Calculated properties

## Li4TeO5 [P-1], magnesium-on-lithium substitution (Mg_{Li}) (site 2 of 5), substitution level 1/16
HSE06 hybrid DFT results
ΔE_sub: 0.6 eV

## AlAu3Mn2 [P4mm], platinum-on-gold substitution (Pt_{Au}) (next to 4 Al, 1 Au and 5 Mn), substitution level 1/12
MS0 results
remark: doubtful: it includes the strain energy of another functional's geometry
ΔE_sub: -0.8 eV

## TlLu3C [Pm-3m], lanthanum-on-lutetium substitution (La_{Lu}), substitution level 1/24
r²SCAN+SOC results
ΔE_sub: 1.1 eV

## rutile-type silicon dioxide, beryllium-on-silicon substitution (Be_{Si}), substitution level 1/16
PET-OMat-S (machine-learned potential) results
ΔE_sub: 5.1 eV

## SnHgNa2Se4 [I-4], silver-on-mercury substitution (Ag_{Hg}), substitution level 1/4
DFT (PBEsol) results
ΔE_sub: 0.7 eV

## orthorhombic silicon disulfide [Ibam], copper-on-silicon substitution (Cu_{Si}), substitution level 1/12
HSE06+D3(BJ) results
remark: doubtful: it includes the strain energy of another functional's geometry
ΔE_sub: 4.9 eV

## Ti3La4O12 [R-3], palladium-on-titanium substitution (Pd_{Ti}) (site 1 of 2), substitution level 1/6
r²SCAN+D3(BJ)-ATM results
ΔE_sub: 8.9 eV

## SnSc8Sb5 [I-4], bismuth-on-antimony substitution (Bi_{Sb}) (site 1 of 2), substitution level 1/10
DFT (PBEsol) results
ΔE_sub: 0.6 eV

## stannite copper zinc tin sulfide, bismuth-on-copper substitution (Bi_{Cu}), substitution level 1/10
r2SCAN meta-GGA results
ΔE_sub: 3.2 eV

## MoWS3Se [P-3m1], arsenic-on-selenium substitution (As_{Se}), substitution level 1/6
MACE-MPA-0+D3(BJ) (machine-learned potential) results
ΔE_sub: 1.2 eV

## Na3Bi [P-3c1], Ge substituting for Bi, 1 in 6
AM05 results
remark: doubtful: it includes the strain energy of another functional's geometry
ΔE_sub: 1.8 eV

## Sc5Si3 [P63/mcm], Ge substituting for Sc (8-fold site), 1 in 20
MS-B86bl results
remark: doubtful: it includes the strain energy of another functional's geometry
ΔE_sub: 1.7 eV

## Y5ScSb6 [C2/m], Ge substituting for Sb (site 2 of 2), 1 in 18
BEEF-vdW results
remark: doubtful: it includes the strain energy of another functional's geometry
ΔE_sub: 0.9 eV

## chalcopyrite silver gallium diselenide, cadmium-on-gallium substitution (Cd_{Ga}), substitution level 1/10
HSE06 hybrid DFT results
remark: doubtful: it includes the strain energy of another functional's geometry
ΔE_sub: 1.4 eV

## HgMgSi2P4 [I-4], cadmium-on-mercury substitution (Cd_{Hg}), substitution level 1/5
PET-MAD-S 1.6 (machine-learned potential) results
ΔE_sub: -0.7 eV

## ThSi2-type YSi2 [I41/amd], Pb substituting for Y, 1 in 10
MACE-MPA-0 (machine-learned potential) results
remark: doubtful: it relaxed to a cell whose proportions differ from the given one's by over 8%
ΔE_sub: 4.0 eV